Calculated properties

PdSn$_{4}$ (Ccce, no. 68), (110) surface plane, 5.6 Å film by PBEsol => work function Φ 4.42 eV
ordered WSe$_{1.5}$S$_{0.5}$ (Cm, no. 8) by HSE06@PBE => calculated minimum direct band gap 1.925 eV